Relaxed structures from a DFT study of Si substituting for Ru at the coincidence interface of RuAl(110) with O-terminated α-quartz SiO2(0001)

They can include metastable forms and reference structures, such as a clean host or a free molecule. Learned potentials proposed many of the starting structures, and made any amorphous part.

A periodic cell (Al66O72Ru65Si31), relaxed in r2SCAN with the first 38 atoms held:
234
Lattice="0 8.4365 0 -14.9137 0 0 -0.4803 -0.4658 24.4985" pbc="T T T"
Si -7.204 1.386 21.048
Si -12.244 1.448 21.085
Si -4.684 5.603 21.059
Si -9.737 5.685 21.062
Si -2.287 1.564 21.209
Si -14.626 5.866 21.15
O -5.94 1.934 21.897
O -3.353 5.96 21.913
O -13.342 0.714 22.037
O -10.944 1.733 22.004
O -10.786 4.905 22.041
O -5.75 5.009 22.131
O -13.321 6.007 22.081
O -8.534 6.11 22.073
O -8.107 0.61 22.187
O -1.005 1.626 22.215
O -3.445 1.168 22.319
O -0.766 5.387 22.341
Al -2.356 5.418 23.339
Al -5.171 1.172 23.378
Al -14.395 1.254 23.397
Ru -10.044 3.383 23.498
Ru -6.549 3.363 23.513
Al -11.093 0.989 23.643
Al -8.234 5.227 23.639
Al -11.251 5.661 23.627
Ru -9.485 7.542 23.556
Ru -12.856 7.611 23.581
Ru -3.693 7.573 23.608
Al -8.305 1.555 23.715
Ru -0.801 3.388 23.709
Al -14.129 5.356 23.68
Ru -6.838 7.683 23.672
Al -2.236 1.227 23.808
Ru -3.743 3.349 23.796
Al -5.337 5.646 23.759
Ru -0.823 7.485 23.801
Ru -12.723 3.238 23.884
Ru -6.245 1.719 1.103
Ru -12.247 1.818 1.052
Ru -3.244 5.913 1.111
Ru -9.245 5.959 1.141
Ru -0.345 6.012 1.142
Ru -9.264 1.73 1.183
Ru -0.246 1.705 1.195
Ru -3.34 1.764 1.185
Al -7.769 3.843 1.167
Al -4.847 3.87 1.246
Ru -12.217 5.929 1.178
Ru -6.304 5.967 1.18
Al -10.741 8.052 1.159
Al -4.763 8.056 1.199
Al -1.744 3.823 1.291
Al -13.818 3.897 1.321
Al -10.637 3.877 1.312
Al -13.649 8.064 1.26
Al -7.784 8.07 1.258
Al -1.864 8.108 1.275
Al -13.692 1.732 3.314
Al -10.76 1.746 3.306
Al -7.738 1.725 3.29
Al -4.819 1.745 3.305
Al -1.792 1.732 3.294
Ru -9.224 3.829 3.347
Ru -3.295 3.838 3.312
Ru -12.231 3.851 3.334
Ru -6.294 3.861 3.296
Al -10.721 5.947 3.315
Al -13.729 5.963 3.31
Al -7.795 5.968 3.31
Al -4.756 5.951 3.271
Al -1.804 5.961 3.304
Ru -12.205 8.059 3.311
Ru -9.268 8.073 3.317
Ru -6.269 8.055 3.32
Ru -3.311 8.071 3.307
Ru -0.294 8.065 3.304
Ru -0.307 3.845 3.367
Ru -12.239 1.717 5.446
Ru -6.273 1.74 5.427
Ru -3.295 1.741 5.395
Ru -0.292 1.748 5.415
Al -10.773 3.841 5.43
Al -7.723 3.847 5.435
Al -1.823 3.846 5.437
Al -4.79 3.853 5.399
Ru -0.318 5.949 5.416
Ru -12.227 5.963 5.446
Ru -6.265 5.961 5.396
Ru -3.281 5.964 5.402
Al -13.745 8.057 5.402
Al -10.718 8.063 5.442
Al -7.793 8.068 5.428
Al -4.778 8.071 5.418
Al -1.786 8.077 5.378
Ru -9.254 1.75 5.455
Al -13.68 3.85 5.452
Ru -9.255 5.934 5.465
Al -10.79 1.728 7.531
Al -7.741 1.717 7.53
Al -13.718 1.763 7.541
Al -4.746 1.756 7.536
Al -1.803 1.761 7.474
Ru -3.336 3.868 7.518
Ru -0.285 3.85 7.506
Al -13.758 5.934 7.485
Al -10.747 5.956 7.549
Al -7.721 5.988 7.482
Al -4.761 5.979 7.465
Ru -12.27 8.059 7.549
Ru -6.275 8.089 7.509
Ru -3.234 8.076 7.48
Ru -0.311 8.063 7.541
Ru -9.217 3.841 7.588
Ru -6.295 3.84 7.599
Al -1.799 5.965 7.567
Ru -12.155 3.849 7.692
Ru -9.324 8.066 7.692
Si -13.786 8.059 9.426
Al -4.699 8.197 9.428
Al -1.801 3.97 9.454
Ru -9.273 1.672 9.607
Al -13.884 3.828 9.612
Ru -9.136 6.005 9.608
Ru -6.204 5.952 9.598
Ru -0.344 1.666 9.701
Ru -6.216 1.786 9.722
Al -4.749 3.835 9.691
Ru -7.858 3.873 9.705
Ru -12.337 5.986 9.658
Al -1.85 8.017 9.658
Al -7.543 8.087 9.675
Ru -3.135 1.803 9.761
Ru -10.445 3.864 9.82
Ru -3.381 6.01 9.764
Ru -0.246 6.023 9.817
Ru -10.975 8.034 9.828
Ru -12.284 1.613 9.856
Al -7.797 1.858 11.534
Ru -12.214 3.573 11.45
Ru -9.265 7.877 11.479
Al -10.808 5.886 11.62
Al -4.868 6.725 11.607
Al -4.654 1.572 11.714
Al -1.499 2.563 11.724
Al -1.931 5.673 11.727
Al -7.567 5.905 11.744
Al -14.073 1.156 11.809
Al -13.594 6.163 11.942
Al -10.496 1.811 11.973
O -2.248 3.989 12.649
O -4.65 -0.036 12.653
O -7.612 4.553 12.833
O -14.455 8.052 12.759
O -8.918 2.386 12.9
O -13.475 4.583 12.898
O -11.98 6.644 12.915
O -6.287 6.693 12.877
O -14.926 2.381 12.995
O -10.437 0.371 13.084
O -4.521 2.661 13.075
O -1.784 6.659 13.143
Si -3.455 3.621 13.749
Si -8.407 3.634 13.832
Si -0.79 7.698 13.809
Si -5.719 7.904 13.807
Si -14.066 3.466 13.91
Si -11.255 7.706 13.934
O -1.661 0.541 14.331
O -6.809 0.55 14.295
O -4.168 4.96 14.31
O -9.651 4.394 14.549
O -12.361 0.075 14.793
O -12.937 2.653 14.762
O -14.979 4.33 14.923
O -10.244 6.928 14.938
O -2.707 2.885 14.98
O -7.449 3.01 14.986
O -14.996 7.022 15.101
O -4.979 7.308 15.107
Si -2.096 1.516 15.555
Si -7.077 1.559 15.569
Si -9.679 5.591 15.648
Si -4.481 5.854 15.625
Si -12.342 1.436 15.664
Si -14.65 5.635 15.828
O -10.829 1.733 16.159
O -13.085 5.677 16.216
O -8.18 5.829 16.211
O -5.716 1.674 16.417
O -0.773 1.878 16.396
O -3.108 6.044 16.444
O -8.298 1.012 16.478
O -3.188 0.865 16.557
O -5.631 5.213 16.572
O -10.625 5.158 16.883
O -13.248 1.172 16.97
Si -9.698 1.303 17.249
O -0.606 5.482 17.168
Si -7.063 5.411 17.317
Si -4.545 1.141 17.392
Si -12.104 5.418 17.472
Si -14.723 1.374 17.576
Si -2.141 5.555 17.633
O -10.112 -0.059 18.028
O -4.976 -0.244 18.084
O -7.467 4.046 18.089
O -2.58 4.091 18.123
O -0.379 -0.007 18.181
O -9.554 2.508 18.315
O -12.613 4.113 18.273
O -6.983 6.587 18.424
O -12.096 6.696 18.459
O -4.328 2.228 18.572
O -14.666 2.488 18.742
O -2.201 6.609 18.857
Si -8.566 3.481 19.15
Si -3.529 3.445 19.248
Si -6.021 7.634 19.183
Si -11.097 7.762 19.162
Si -13.642 3.557 19.386
Si -1.234 7.783 19.385
O -6.887 0.398 19.81
O -11.962 0.53 19.79
O -4.523 4.558 19.833
O -9.349 4.718 19.82
O -14.523 4.759 19.998
O -2.18 0.449 20.071
O -7.914 2.66 20.365
O -10.298 7.035 20.359
O -5.219 6.969 20.398
O -2.61 2.959 20.495
O -15.123 7.244 20.505
O -12.826 2.868 20.581

A periodic cell (Al66O72Ru65Si31), relaxed in r2SCAN with the first 38 atoms held:
234
Lattice="0 8.4365 0 -14.9137 0 0 -0.4803 -0.4658 24.4985" pbc="T T T"
Si -7.204 1.386 21.048
Si -12.244 1.448 21.085
Si -4.684 5.603 21.059
Si -9.737 5.685 21.062
Si -2.287 1.564 21.209
Si -14.626 5.866 21.15
O -5.94 1.934 21.897
O -3.353 5.96 21.913
O -13.342 0.714 22.037
O -10.944 1.733 22.004
O -10.786 4.905 22.041
O -5.75 5.009 22.131
O -13.321 6.007 22.081
O -8.534 6.11 22.073
O -8.107 0.61 22.187
O -1.005 1.626 22.215
O -3.445 1.168 22.319
O -0.766 5.387 22.341
Al -2.356 5.418 23.339
Al -5.171 1.172 23.378
Al -14.395 1.254 23.397
Ru -10.044 3.383 23.498
Ru -6.549 3.363 23.513
Al -11.093 0.989 23.643
Al -8.234 5.227 23.639
Al -11.251 5.661 23.627
Ru -9.485 7.542 23.556
Ru -12.856 7.611 23.581
Ru -3.693 7.573 23.608
Al -8.305 1.555 23.715
Ru -0.801 3.388 23.709
Al -14.129 5.356 23.68
Ru -6.838 7.683 23.672
Al -2.236 1.227 23.808
Ru -3.743 3.349 23.796
Al -5.337 5.646 23.759
Ru -0.823 7.485 23.801
Ru -12.723 3.238 23.884
Ru -6.255 1.716 1.105
Ru -12.252 1.816 1.055
Ru -3.252 5.909 1.109
Ru -9.254 5.959 1.147
Ru -0.352 6.011 1.141
Ru -9.272 1.725 1.188
Ru -0.248 1.701 1.195
Ru -3.35 1.762 1.179
Al -7.784 3.842 1.163
Al -4.86 3.868 1.238
Ru -12.222 5.927 1.182
Ru -6.315 5.964 1.179
Al -10.749 8.049 1.161
Al -4.774 8.054 1.193
Al -1.749 3.819 1.286
Al -13.824 3.897 1.317
Al -10.644 3.876 1.314
Al -13.65 8.061 1.258
Al -7.793 8.066 1.257
Al -1.877 8.106 1.266
Al -13.703 1.725 3.329
Al -10.765 1.737 3.326
Al -7.767 1.716 3.304
Al -4.839 1.74 3.303
Al -1.811 1.728 3.288
Ru -12.247 3.84 3.336
Ru -9.241 3.826 3.347
Ru -3.316 3.834 3.294
Ru -6.315 3.852 3.281
Al -10.735 5.936 3.34
Al -4.788 5.946 3.272
Al -13.731 5.955 3.319
Al -7.814 5.96 3.328
Al -1.825 5.953 3.302
Ru -12.216 8.051 3.316
Ru -9.282 8.058 3.318
Ru -6.288 8.05 3.315
Ru -3.332 8.066 3.294
Ru -0.313 8.057 3.281
Ru -0.319 3.838 3.36
Al -1.817 8.068 5.348
Ru -6.297 1.735 5.428
Ru -3.322 1.74 5.386
Ru -0.326 1.734 5.416
Al -13.706 3.839 5.439
Al -10.808 3.82 5.412
Al -7.734 3.835 5.408
Al -1.858 3.845 5.402
Al -4.823 3.851 5.364
Ru -0.339 5.947 5.406
Ru -6.3 5.963 5.418
Ru -3.324 5.963 5.389
Al -13.792 8.049 5.361
Al -10.699 8.046 5.429
Al -7.822 8.057 5.427
Al -4.8 8.071 5.406
Ru -12.253 1.691 5.48
Ru -9.277 1.737 5.494
Ru -9.278 5.903 5.528
Ru -12.239 5.96 5.494
Al -13.769 1.765 7.545
Al -4.78 1.76 7.535
Al -1.854 1.761 7.48
Ru -9.27 3.773 7.537
Ru -0.354 3.839 7.472
Ru -3.384 3.867 7.476
Al -13.816 5.899 7.51
Al -4.795 5.99 7.497
Al -1.846 5.957 7.503
Ru -12.338 8.022 7.469
Ru -6.297 8.087 7.491
Ru -3.246 8.083 7.458
Ru -0.332 8.067 7.535
Al -10.793 1.692 7.627
Al -7.747 1.704 7.56
Ru -6.318 3.863 7.57
Al -7.772 6.002 7.565
Ru -12.196 3.812 7.688
Al -10.74 5.924 7.669
Ru -9.333 8.045 7.748
Al -1.893 3.916 9.424
Al -4.728 8.21 9.396
Al -14 3.851 9.567
Ru -7.935 4.023 9.572
Ru -13.712 8.069 9.59
Ru -11.176 8.07 9.649
Ru -0.398 1.735 9.67
Ru -6.253 1.864 9.742
Al -4.758 3.872 9.668
Ru -10.51 3.959 9.745
Ru -12.433 5.867 9.702
Ru -6.229 5.991 9.684
Ru -3.345 6.025 9.696
Ru -0.403 5.96 9.716
Al -1.826 8.058 9.655
Al -7.475 8.154 9.666
Ru -9.207 1.674 9.807
Ru -3.215 1.777 9.777
Ru -12.332 1.813 9.853
Ru -9.129 6.222 10.096
Si -9.468 -0.211 11.217
Ru -12.354 3.586 11.472
Al -4.745 6.69 11.505
Al -7.654 2.572 11.616
Al -4.78 1.463 11.736
Al -1.542 2.521 11.711
Al -1.996 5.62 11.708
Al -10.959 5.748 11.652
Al -13.935 6.183 11.748
Al -14.075 1.11 11.79
Al -7.403 5.764 11.845
Al -10.468 2.089 11.952
O -2.322 3.933 12.631
O -4.984 8.155 12.632
O -7.34 4.147 12.719
O -14.492 7.957 12.741
O -10.101 0.225 12.774
O -13.628 4.718 12.853
O -14.928 2.368 12.99
O -9.036 2.499 13.042
O -4.515 2.479 13.14
O -11.552 6.511 13.118
O -1.797 6.577 13.151
O -7.074 6.732 13.289
Si -3.497 3.534 13.755
Si -0.828 7.644 13.815
Si -14.085 3.516 13.86
Si -8.349 3.681 13.925
Si -10.95 7.762 13.895
Si -6.038 7.792 13.873
O -1.703 0.5 14.296
O -4.261 4.865 14.295
O -6.806 0.683 14.384
O -9.409 4.78 14.417
O -12.084 0.31 14.486
O -12.904 2.78 14.734
O -14.999 4.324 14.925
O -2.698 2.868 14.992
O -15.015 7.027 15.122
O -5.136 7.198 15.088
O -9.975 7.261 15.092
O -7.503 3.097 15.159
Si -12.261 1.527 15.547
Si -2.097 1.481 15.538
Si -4.519 5.795 15.608
Si -7.057 1.627 15.679
Si -9.525 5.818 15.676
Si -14.654 5.627 15.824
O -10.785 1.821 16.158
O -13.088 5.678 16.202
O -8.072 5.913 16.343
O -0.756 1.824 16.35
O -3.107 6.025 16.361
O -5.684 1.757 16.494
O -3.183 0.837 16.553
O -8.262 1.06 16.59
O -5.571 5.133 16.655
O -13.217 1.078 16.771
O -10.588 5.256 16.757
O -0.61 5.481 17.164
Si -9.699 1.347 17.282
Si -4.513 1.148 17.42
Si -6.985 5.376 17.414
Si -12.053 5.453 17.418
Si -14.641 1.355 17.489
Si -2.154 5.585 17.59
O -10.113 -0.021 18.039
O -4.979 -0.243 18.081
O -7.448 4.001 18.124
O -2.587 4.137 18.135
O -15.2 0.013 18.19
O -12.495 4.155 18.272
O -9.601 2.546 18.355
O -12.067 6.726 18.41
O -4.257 2.206 18.614
O -14.526 2.522 18.596
O -6.901 6.514 18.551
O -2.21 6.69 18.77
Si -8.573 3.481 19.176
Si -5.979 7.643 19.223
Si -11.093 7.774 19.161
Si -3.506 3.463 19.265
Si -13.569 3.587 19.343
Si -1.207 7.811 19.35
O -6.873 0.406 19.81
O -11.977 0.526 19.789
O -4.532 4.561 19.832
O -9.338 4.74 19.814
O -2.146 0.483 20.041
O -14.476 4.764 19.982
O -7.94 2.654 20.392
O -10.305 7.035 20.357
O -5.156 7.014 20.441
O -2.591 2.982 20.518
O -15.147 7.227 20.491
O -12.811 2.866 20.56

A periodic cell (Al66O72Ru65Si31), relaxed in r2SCAN with the first 38 atoms held:
234
Lattice="0 8.4365 0 -14.9137 0 0 -0.4803 -0.4658 24.4985" pbc="T T T"
Si -7.204 1.386 21.048
Si -12.244 1.448 21.085
Si -4.684 5.603 21.059
Si -9.737 5.685 21.062
Si -2.287 1.564 21.209
Si -14.626 5.866 21.15
O -5.94 1.934 21.897
O -3.353 5.96 21.913
O -13.342 0.714 22.037
O -10.944 1.733 22.004
O -10.786 4.905 22.041
O -5.75 5.009 22.131
O -13.321 6.007 22.081
O -8.534 6.11 22.073
O -8.107 0.61 22.187
O -1.005 1.626 22.215
O -3.445 1.168 22.319
O -0.766 5.387 22.341
Al -2.356 5.418 23.339
Al -5.171 1.172 23.378
Al -14.395 1.254 23.397
Ru -10.044 3.383 23.498
Ru -6.549 3.363 23.513
Al -11.093 0.989 23.643
Al -8.234 5.227 23.639
Al -11.251 5.661 23.627
Ru -9.485 7.542 23.556
Ru -12.856 7.611 23.581
Ru -3.693 7.573 23.608
Al -8.305 1.555 23.715
Ru -0.801 3.388 23.709
Al -14.129 5.356 23.68
Ru -6.838 7.683 23.672
Al -2.236 1.227 23.808
Ru -3.743 3.349 23.796
Al -5.337 5.646 23.759
Ru -0.823 7.485 23.801
Ru -12.723 3.238 23.884
Ru -6.245 1.723 1.103
Ru -12.245 1.822 1.053
Ru -3.242 5.916 1.111
Ru -9.245 5.968 1.142
Ru -0.343 6.018 1.144
Ru -9.264 1.734 1.183
Ru -0.245 1.707 1.193
Ru -3.339 1.767 1.181
Al -7.772 3.849 1.163
Al -4.847 3.875 1.244
Ru -12.218 5.936 1.181
Ru -6.304 5.973 1.18
Al -10.74 8.056 1.162
Al -4.762 8.06 1.199
Al -1.739 3.827 1.289
Al -13.816 3.904 1.321
Al -10.637 3.886 1.313
Al -13.646 8.068 1.26
Al -7.782 8.076 1.261
Al -1.866 8.112 1.275
Al -13.693 1.743 3.307
Al -7.741 1.735 3.29
Al -1.792 1.737 3.291
Al -10.751 1.76 3.309
Al -4.814 1.755 3.296
Ru -9.222 3.847 3.343
Ru -3.29 3.845 3.3
Ru -12.231 3.861 3.34
Ru -6.296 3.869 3.287
Al -13.724 5.97 3.319
Al -10.72 5.959 3.325
Al -7.794 5.983 3.314
Al -4.759 5.955 3.275
Al -1.801 5.966 3.308
Ru -12.204 8.068 3.316
Ru -9.267 8.085 3.319
Ru -6.264 8.065 3.324
Ru -3.311 8.075 3.309
Ru -0.293 8.069 3.297
Ru -0.303 3.853 3.369
Ru -12.247 1.717 5.436
Ru -6.256 1.746 5.414
Ru -3.295 1.743 5.387
Ru -0.29 1.747 5.411
Al -10.772 3.863 5.419
Al -7.718 3.864 5.418
Al -4.785 3.864 5.369
Al -1.827 3.851 5.421
Ru -6.271 5.975 5.41
Ru -3.279 5.969 5.401
Ru -0.313 5.959 5.43
Al -13.758 8.062 5.4
Al -10.697 8.087 5.441
Al -7.791 8.087 5.434
Al -4.771 8.072 5.429
Al -1.78 8.079 5.377
Ru -9.244 1.778 5.463
Al -13.677 3.863 5.456
Ru -12.224 5.994 5.477
Ru -9.251 5.963 5.478
Al -1.807 1.763 7.45
Al -4.733 1.743 7.531
Al -13.741 1.777 7.54
Al -10.808 1.796 7.472
Al -7.716 1.754 7.493
Ru -3.35 3.863 7.499
Ru -0.314 3.853 7.496
Al -13.764 5.934 7.522
Al -7.743 6.023 7.512
Al -4.757 5.997 7.464
Ru -6.28 8.111 7.534
Ru -3.207 8.076 7.489
Ru -6.267 3.841 7.56
Ru -9.209 3.893 7.567
Al -10.727 5.997 7.569
Al -1.803 5.962 7.559
Ru -12.282 8.089 7.567
Ru -0.278 8.073 7.576
Ru -12.165 3.857 7.684
Ru -9.327 8.199 7.749
Al -1.852 3.947 9.445
Al -4.681 8.174 9.428
Si -9.431 1.429 9.63
Al -13.952 3.811 9.601
Ru -6.217 5.882 9.596
Ru -0.387 1.703 9.662
Ru -6.223 1.763 9.74
Ru -7.776 3.778 9.65
Al -4.717 3.809 9.688
Ru -12.291 5.775 9.681
Ru -9.182 5.928 9.656
Ru -13.639 7.966 9.694
Al -7.502 7.993 9.696
Al -1.786 7.995 9.68
Ru -12.306 1.735 9.785
Ru -3.129 1.768 9.759
Ru -10.35 3.646 9.843
Ru -0.309 5.936 9.784
Ru -3.391 6.004 9.759
Ru -11.09 7.957 9.79
Ru -9.291 8.038 11.416
Ru -12.243 3.529 11.451
Al -7.817 1.787 11.556
Al -10.783 5.85 11.613
Al -4.879 6.697 11.598
Al -4.62 1.544 11.717
Al -1.471 2.571 11.724
Al -1.958 5.646 11.726
Al -7.603 5.934 11.734
Al -14.056 1.078 11.768
Al -13.57 6.224 11.92
Al -10.574 1.863 12.112
O -4.634 -0.051 12.659
O -2.255 3.973 12.651
O -14.446 8.002 12.805
O -8.936 2.431 12.871
O -13.514 4.601 12.865
O -7.685 4.644 12.886
O -11.908 6.6 12.934
O -6.294 6.702 12.853
O -14.922 2.351 12.956
O -10.44 0.387 13.129
O -4.533 2.651 13.066
O -1.79 6.637 13.136
Si -3.463 3.601 13.748
Si -8.427 3.654 13.845
Si -0.799 7.658 13.833
Si -5.716 7.894 13.801
Si -14.055 3.446 13.867
Si -11.232 7.685 13.96
O -6.805 0.544 14.289
O -4.174 4.939 14.315
O -1.659 0.509 14.35
O -9.682 4.356 14.601
O -12.935 2.623 14.73
O -12.353 0.032 14.82
O -14.965 4.283 14.913
O -10.199 6.921 14.95
O -2.714 2.858 14.973
O -7.445 3 14.959
O -15.026 6.974 15.129
O -4.989 7.286 15.103
Si -2.1 1.496 15.561
Si -7.077 1.554 15.559
Si -4.476 5.84 15.628
Si -12.347 1.42 15.655
Si -9.672 5.578 15.675
Si -14.65 5.582 15.829
O -10.835 1.727 16.153
O -13.084 5.645 16.216
O -8.163 5.8 16.218
O -5.719 1.674 16.411
O -0.786 1.874 16.406
O -3.095 6.038 16.434
O -8.302 1.016 16.468
O -3.196 0.854 16.564
O -5.615 5.201 16.59
O -10.619 5.178 16.918
O -13.254 1.177 16.964
Si -9.702 1.302 17.243
O -0.603 5.422 17.173
Si -7.05 5.395 17.33
Si -4.555 1.136 17.392
Si -12.109 5.419 17.483
Si -14.726 1.373 17.578
Si -2.138 5.539 17.629
O -10.115 -0.06 18.024
O -4.99 -0.251 18.077
O -7.456 4.03 18.099
O -2.603 4.083 18.118
O -0.374 -0.011 18.183
O -9.556 2.508 18.308
O -12.607 4.114 18.29
O -6.985 6.574 18.435
O -12.116 6.708 18.458
O -4.342 2.219 18.578
O -14.665 2.486 18.744
O -2.19 6.601 18.847
Si -3.542 3.438 19.249
Si -8.569 3.476 19.151
Si -6.025 7.63 19.185
Si -11.102 7.763 19.158
Si -13.644 3.556 19.392
Si -1.233 7.78 19.384
O -6.889 0.396 19.811
O -11.96 0.536 19.787
O -4.531 4.554 19.836
O -9.347 4.717 19.821
O -14.529 4.758 20
O -2.18 0.445 20.071
O -7.923 2.655 20.369
O -10.304 7.03 20.353
O -5.214 6.971 20.398
O -2.614 2.956 20.492
O -15.125 7.244 20.507
O -12.831 2.868 20.59

A slab (Al66O72Ru65Si31, net moment 3.2 μB), relaxed in r2SCAN with the first 38 atoms held:
234
Lattice="0 8.4365 0 -14.9137 0 0 0 0 36.77" pbc="T T F"
Si -7.204 1.386 15.148
Si -12.244 1.448 15.185
Si -4.684 5.603 15.159
Si -9.737 5.685 15.162
Si -14.626 5.866 15.25
Si -2.287 1.564 15.309
O -5.94 1.934 15.997
O -3.353 5.96 16.013
O -13.342 0.714 16.137
O -10.944 1.733 16.104
O -10.786 4.905 16.141
O -5.75 5.009 16.231
O -13.321 6.007 16.181
O -8.534 6.11 16.173
O -8.107 0.61 16.287
O -1.005 1.626 16.315
O -3.445 1.168 16.419
O -0.766 5.387 16.441
Al -2.356 5.418 17.439
Al -5.171 1.172 17.478
Al -14.395 1.254 17.497
Ru -10.044 3.383 17.598
Ru -6.549 3.363 17.613
Al -11.093 0.989 17.743
Al -8.234 5.227 17.739
Al -11.251 5.661 17.727
Ru -9.485 7.542 17.656
Ru -12.856 7.611 17.681
Ru -3.693 7.573 17.708
Al -8.305 1.555 17.815
Ru -0.801 3.388 17.809
Al -14.129 5.356 17.78
Ru -6.838 7.683 17.772
Al -2.236 1.227 17.909
Ru -3.743 3.349 17.896
Al -5.337 5.646 17.859
Ru -0.823 7.485 17.901
Ru -12.723 3.238 17.984
O -13.851 2.838 6.516
O -3.94 2.79 6.52
O -1.363 6.989 6.504
O -8.907 2.719 6.585
O -11.407 6.955 6.596
O -6.419 6.984 6.591
O -14.807 1.983 7.496
O -4.861 2.013 7.595
O -12.311 6.102 7.624
O -2.321 6.217 7.551
O -9.784 1.904 7.668
O -7.321 6.194 7.673
Si -13.894 3.189 8.093
Si -8.885 3.176 8.136
Si -3.903 3.239 8.072
Si -6.386 7.439 8.142
Si -1.37 7.437 8.056
Si -11.424 7.354 8.165
O -2.024 0.366 8.549
O -9.602 4.502 8.647
O -4.529 4.609 8.582
O -12.161 0.229 8.693
O -7.046 0.357 8.651
O -14.597 4.505 8.654
O -2.67 2.876 9.044
O -12.681 2.799 9.081
O -7.62 2.885 9.1
O -10.179 7.028 9.14
O -5.138 7.108 9.112
O -0.158 7.074 9.057
Si -2.125 1.498 9.685
Si -14.579 5.692 9.739
Si -4.608 5.717 9.746
Si -12.165 1.428 9.768
Si -7.102 1.506 9.776
Si -9.632 5.644 9.783
O -10.678 1.659 10.345
O -13.098 5.896 10.348
O -5.651 1.749 10.45
O -0.685 1.807 10.356
O -8.163 5.869 10.413
O -3.164 5.987 10.424
O -3.145 0.978 10.83
O -8.156 1.051 10.916
O -5.642 5.191 10.874
O -13.168 1.052 10.991
O -10.643 5.183 10.965
O -0.664 5.326 10.96
Si -4.581 1.188 11.531
Si -9.639 1.252 11.515
Si -7.1 5.387 11.537
Si -14.644 1.339 11.578
Si -12.115 5.462 11.56
Si -2.138 5.508 11.581
O -5.073 8.215 12.143
O -0.334 0.001 12.245
O -7.545 3.987 12.212
O -2.605 4.081 12.176
O -10.071 8.3 12.213
O -12.645 4.136 12.306
O -9.652 2.458 12.59
O -12.093 6.668 12.631
O -4.419 2.253 12.739
O -14.618 2.487 12.718
O -7.029 6.535 12.671
O -2.111 6.603 12.78
Si -8.616 3.459 13.311
Si -3.534 3.455 13.337
Si -6.039 7.633 13.307
Si -11.106 7.739 13.32
Si -13.642 3.555 13.438
Si -1.216 7.783 13.425
O -6.902 0.408 13.913
O -11.974 0.524 13.894
O -4.505 4.581 13.928
O -9.375 4.741 13.912
O -14.522 4.74 14.098
O -2.16 0.431 14.164
O -7.92 2.687 14.529
O -5.181 6.995 14.503
O -10.321 7.053 14.541
O -12.827 2.853 14.633
O -2.597 2.951 14.567
O -0.221 7.22 14.565
Ru -6.72 1.248 19.701
Ru -12.732 1.353 19.651
Ru -3.725 5.445 19.714
Ru -9.726 5.495 19.737
Ru -0.83 5.544 19.743
Ru -0.731 1.233 19.796
Ru -9.742 1.259 19.776
Ru -3.823 1.292 19.784
Al -8.246 3.377 19.757
Al -5.328 3.403 19.846
Ru -12.699 5.444 19.762
Ru -6.783 5.502 19.776
Al -11.224 7.585 19.752
Al -5.238 7.586 19.802
Al -14.317 3.424 19.929
Al -11.106 3.404 19.912
Al -2.227 3.353 19.891
Al -14.138 7.595 19.858
Al -8.26 7.6 19.857
Al -2.346 7.639 19.882
Al -14.179 1.267 21.922
Al -11.243 1.281 21.892
Al -8.216 1.252 21.874
Al -5.293 1.278 21.909
Al -2.283 1.26 21.896
Ru -12.712 3.383 21.928
Ru -9.698 3.367 21.94
Ru -6.783 3.385 21.893
Ru -3.775 3.371 21.911
Al -14.212 5.493 21.901
Al -11.208 5.478 21.9
Al -8.26 5.504 21.901
Al -5.249 5.477 21.871
Al -2.291 5.493 21.915
Ru -12.691 7.593 21.898
Ru -9.751 7.604 21.904
Ru -6.742 7.589 21.919
Ru -3.792 7.597 21.926
Ru -0.78 7.595 21.917
Ru -0.794 3.376 21.971
Ru -12.708 1.249 24.042
Ru -9.732 1.27 24.011
Ru -6.76 1.259 24.019
Ru -3.776 1.265 24.01
Ru -0.788 1.264 24.014
Al -14.166 3.376 24.039
Al -11.24 3.377 24.027
Al -8.218 3.381 24.027
Al -5.286 3.374 23.981
Al -2.292 3.378 24.028
Ru -12.713 5.504 24.035
Ru -9.735 5.485 24.025
Ru -6.745 5.498 24.006
Ru -3.785 5.491 24.013
Ru -0.785 5.491 24.015
Al -14.218 7.595 24.025
Al -11.213 7.594 24.027
Al -8.264 7.594 24.033
Al -2.274 7.594 24.03
Al -5.266 7.599 24.05
Al -8.26 1.243 26.086
Al -14.233 1.288 26.101
Al -11.191 1.271 26.107
Al -5.262 1.256 26.134
Al -2.278 1.256 26.104
Ru -9.713 3.379 26.141
Ru -6.761 3.377 26.137
Ru -3.811 3.378 26.072
Ru -0.761 3.379 26.112
Al -14.228 5.467 26.101
Al -11.201 5.484 26.107
Al -8.25 5.511 26.081
Al -5.266 5.499 26.136
Al -2.279 5.501 26.104
Ru -3.749 7.596 26.144
Ru -12.774 7.598 26.207
Ru -9.826 7.593 26.247
Ru -6.766 7.597 26.154
Ru -0.738 7.595 26.21
Ru -12.642 3.376 26.265
Al -2.317 3.378 27.983
Si -8.265 3.378 28.056
Ru -12.715 1.324 28.157
Al -5.189 3.378 28.161
Ru -12.718 5.431 28.158
Al -8.233 7.598 28.181
Al -5.277 7.597 28.163
Ru -9.696 1.321 28.27
Ru -3.752 1.258 28.326
Ru -0.822 1.259 28.281
Ru -6.81 1.365 28.288
Al -14.337 3.377 28.253
Ru -9.694 5.436 28.267
Ru -6.811 5.39 28.288
Ru -3.753 5.498 28.325
Ru -0.82 5.496 28.284
Al -2.254 7.595 28.26
Ru -14.086 7.597 28.438
Ru -11.461 7.594 28.433
Ru -11.06 3.38 28.463
Al -5.287 1.265 30.134
Al -5.288 5.486 30.134
Al -14.17 1.197 30.166
Al -2.245 1.977 30.218
Al -2.247 4.778 30.218
Al -14.168 5.56 30.168
Al -8.11 0.795 30.303
Al -11.266 1.302 30.279
Ru -12.82 3.378 30.26
Al -11.266 5.454 30.28
Al -8.11 5.962 30.303
Ru -9.86 7.596 30.307
